Computed values

PBE predicts that orthorhombic TiSnO4 (Pnc2) has a cell parameter a of 5.105 angstrom, a b-axis lattice constant of 4.700 angstrom, a unit-cell parameter c of 5.755 angstrom, a density of 5.546 g/cm^3, a mean nearest-neighbour distance of 1.928 angstrom and a distance from oxygen to the closest atom in its first coordination shell of 1.856 angstrom.
SevenNet-l3i5 (machine-learned potential) predicts that orthorhombic KYGa2Sb2 (Pmm2) (remark: doubtful: it relaxed to a cell whose proportions differ from the given one's by over 8%) has a ΔEf of -0.41 eV per atom.
optB88-vdW predicts that hexagonal CrP (P63/mmc) (same cell size and shape as CrAs) has an average DOS within approximately ±0.2 eV of the Fermi level of 0.633 states/eV per atom, a ⟨vF⟩ of 3.951 10⁵ m/s, a spin polarization near EF of 30.15 % and a largest local magnetic moment (spin contribution) of 2.619 μB.
r2SCAN predicts that orthorhombic WMoGe2Si2 (Amm2) ((001) plane strained biaxially by +2%) has a cell parameter a of 4.708 angstrom, a b-axis lattice constant of 4.713 angstrom, a unit-cell parameter c of 7.936 angstrom, a density of 9.075 g/cm^3, a mean nearest-neighbour distance of 2.608 angstrom and a distance from germanium to the closest atom in its first coordination shell of 2.590 angstrom.
PET-OMat-S (machine-learned potential) predicts that trigonal GaAlNP (P3m1) has a ΔEf of -0.41 eV per atom.
PBEsol predicts that D019 Ti3Ga ((0001) plane strained biaxially by -1.5%) has a calculated band gap of 0.00 eV.
LDA gives Al2AsSb (R3m) (+1.5% biaxial strain in the (0001) plane) a minimum optical phonon frequency ω_min at the Γ point (imaginary modes negative) of 57.31 cm-1.
LDA predicts that monoclinic W2SnMoSe4Te4 (Cm) has an average DOS within approximately ±0.4 eV of the Fermi level of 0.240 states/eV per atom.
rev-vdW-DF2 gives monoclinic CdCoCl4 (C2/m) ((100) plane strained biaxially by +2.4%) a largest local magnetic moment (spin contribution) of 2.501 μB, a strain energy per atom of 5.604 meV per atom and a mean in-plane stress σ∥ (positive = tensile) of 1.859 GPa.
PBE gives In4P3N (P-43m) (-0.8% biaxial strain in the (001) plane) a calculated band gap of 0.00 eV.
PBE gives cubic V6NiSi (Pm-3) a mean atomic volume of 12.9 Å3/atom.
PBE predicts that trigonal ScCuTe2 (P3m1) (uniaxially strained by +2% along [11-20], zero transverse strain) has a strain energy per atom of 2.747 meV per atom and a σ (uniaxial, tension positive) of 1.730 GPa.
PBE predicts that monoclinic In3PAsSb (Cm) ((100) plane strained biaxially by +2.4%) has a mean atomic volume of 32.1 Å3/atom.
PET-OMat-S (machine-learned potential) predicts that monoclinic W4S3Se5 (Cm) (Cm configuration, 55% heteroatomic pairs) (remark: doubtful: it includes the strain energy of another functional's geometry) has an E_rel (reference: Cm ordering, 50% unlike pairs) of -1.875 meV per atom.
PBEsol predicts that low quartz (SiO2) (+0.75% axial strain in the [0001] direction) has an average Poisson strain of -0.064 %.
revTPSS gives a sheet of Re3Te2Se2Br an E_vac − E_CBM of 5.07 eV.
MACE-MPA-0 (machine-learned potential) predicts that rhombohedral Zr3Ti4N7 (R3m) has a c44 of 156.4 GPa.
PET-OMat-S (machine-learned potential) gives orthorhombic Al4P3As (Amm2) a mean atomic volume of 21.5 Å3/atom.
PBEsol gives rhombohedral Pb2ZrTiO6 (R3m) a calculated minimum direct band gap of 2.740 eV.
PBEsol predicts that hexagonal W2Mn3Si (P63/mmc) (spin-polarized, FM) has a ΔEf of -0.28 eV per atom.
PBEsol gives rhombohedral TlSbPBr (R3m) ((0001) plane strained biaxially by -0.8%) a calculated band gap of 0.00 eV.
PBE predicts that ZnCNi3 (Pm-3m) (+1% biaxial strain in the (001) plane) has an average DOS within approximately ±0.2 eV of the Fermi level of 0.831 states/eV per atom and a strain energy per atom of 2.092 meV per atom.
PBE predicts that trigonal CdZn3S4 (P3m1) (+1.6% axial strain in the [0001] direction) has a strain energy per atom of 1.869 meV per atom and a σ (uniaxial, tension positive) of 1.714 GPa.
r2SCAN+rVV10 gives monoclinic B2NAs (C2/m) (same cell size and shape as B2NP) (remark: doubtful: the cells may differ in a second way, such as a distortion that only some of them made, so their differences needn't come from the stated change) a calculated band gap of 0.00 eV.